First-principles data

H-covered Si(100)-p(2×1) with all dimers doubly occupied (one H per dimer Si), Sb atom (in Cl2Sb; bonded to 2 Cl, and to Si of the surface) of the adsorbed product of the step Si-H* + SbCl3 → Si-SbCl2* + HCl, areal coverage of 0.85 per square nanometer | r2SCAN+rVV10 (remark: the product may have lower forms) | smallest bonded Sb–Cl distance: 2.37 Å | maximum Sb–Cl bond length: 2.38 Å | Sb(adsorbate)-Si(surface) bond distance: 2.63 Å | height above the topmost non-hydrogen atom of the adsorbate-free surface: 2.4 Å